First-principles data

electron-induced loss of a singly charged fluorine cation from gas-phase CHF₂OCH₃ leaving neutral CH₃OCHF and 2 free electrons, parent molecule: difluoromethyl methyl ether | B2GP-PLYP-D3(BJ)//ωB97X-D3(BJ) (remark: this method's mean absolute error is over its lab check's limit) | thermochemical reaction threshold ΔE(0 K): 22.58 eV